{"formula": "Te2Se", "case": "2D slab", "xc": "HISS", "remark": "doubtful", "IP [eV]": 6.2}
{"formula": "(001) Lu2TiO5 surface", "sg": "No. 63", "case": "film 15.4 angstroms in thickness", "xc": "SCAN+rVV10", "IP [eV]": 4.6}